Calculated properties

Calculations on Ga2SeTeS in Cc with r2SCAN+D4 (remark: doubtful: it includes the strain energy of another functional's geometry) yield an excess enthalpy over a mechanical mixture of Imm2 Ga2SeTe2 and Imm2 Ga2SeS2 of 19.80 meV/atom.